crystal & symmetry & system & method & remark & result \\
\hline
Cu4Ca3Sr & P3m1, trigonal & substitutional Pd impurity at the Cu site (site 2 of 4), 1 in 16 & r²SCAN+rVV10 & doubtful: it includes the strain energy of another functional's geometry & substitution energy E_sub -1.0 eV \\
HfCoSi & Pnma & Au substituting for Co, 1 in 8 & DFT-PBEsol & - & substitution energy E_sub 0.9 eV \\
AlGa5N2As4 & P3m1, trigonal & neutral Ga-on-As antisite (site 3 of 4), 48-atom cell, from the pure elements & DFT-r2SCAN & doubtful & formation enthalpy 1.5 eV \\
CuAg5Mg2 & Pbam, orthorhombic & substitutional Zn impurity at the Mg site, 1 in 8 & DFT-HSE06 & - & substitution energy E_sub 0.4 eV \\
DyVO4 (dysprosium vanadate) & I41/amd, tetragonal & (1 1 0)-oriented surface, 5.0 Å film & HSEsol & - & net spin moment 0.8 μ_B/atom \\
In2Pd4LaMg (11-20) & R-3m, rhombohedral & 11.3 Å film & DFT-r2SCAN & - & average DOS within approximately ±0.2 eV of the Fermi level 0.489 states/eV per atom \\
rhombohedral Bi & R-3m & As substituting for Bi, 1 in 32 & DFT-r2SCAN & doubtful & average DOS within approximately ±0.4 eV of the Fermi level 0.137 states/eV per atom \\
AlRh3 & I4/mmm, tetragonal & substitutional Pb impurity at the Al site, 1 in 8 & DFT-PBEsol & - & average DOS within approximately ±0.4 eV of the Fermi level 0.899 states/eV per atom \\
La3SnO3 & P-1 & Se substituting for O (site 3 of 3), 1 in 12 & DFT-r2SCAN & doubtful & substitution energy E_sub 3.0 eV \\
InTeH & P1, triclinic & substitutional Zr impurity at the In site (site 2 of 2), 1 in 8 & HSE06+D3(BJ) & doubtful & calculated largest E_g near the Fermi energy 0.690 eV \\
L10 CuAu (1 0 1) & P4/mmm, tetragonal & 19.9 Å film & DFT (LDA) & - & average DOS within approximately ±0.2 eV of the Fermi level 0.291 states/eV per atom \\
Cu2K2GeS4 & P2/c, monoclinic & substitutional Cs impurity at the K site (site 2 of 2), 1 in 8 & DFT-r2SCAN & - & substitution energy E_sub 0.2 eV \\